## a-InGaZnO4, In atom (bonded to 6 O; 3.71 Å from the defect) at an O vacancy holding one H (charge +1; as H on metal; the missing O was bonded to 3 In and 1 Zn; nearest metals Zn at 2.1 Å, In at 2.1 Å, In at 2.6 Å, In at 2.8 Å and Ga at 3.0 Å)
DFT-r2SCAN results
remark: such values missed their lab check, which had only other elements; a learned potential made the glass; the structure isn't a minimum in HSE06
¹¹⁵In C_Q: 251 MHz
η (EFG): 0.53

## amorphous multicomponent oxide with In, Ga and Zn cations in a mole ratio of 4:2:3, In atom (bonded to 5 O; 3.70 Å from the defect) at interstitial H (charge -1; as a hydroxyl; nearest metals Ga at 2.3 Å, Zn at 2.5 Å, Zn at 2.5 Å, Zn at 2.5 Å and Ga at 2.6 Å)
DFT-r2SCAN results
remark: such values missed their lab check, which had only other elements; a learned potential made the glass; it may ionize in a larger cell; metals trap two of the electrons, and in HSE06 such forms are almost never as stable as charge +1
¹¹⁵In C_Q: -232 MHz
η (EFG): 0.26